Calculated properties

GaAs grown cation-first on Ga3InAs4 that is strained by +0%
functional: HSE06 with PBE spin-orbit shift and PBE potential alignment
remark: positive if it keeps its carrier in the second material
offset between the conduction band minima: 0.189 eV

Al2In2PAs3 on AlGaAsSb at +1.2% strain, cation first
functional: HSE06 with PBE spin-orbit shift and PBE potential alignment
remark: positive if it keeps its carrier in the second material
offset between the conduction band minima: 0.162 eV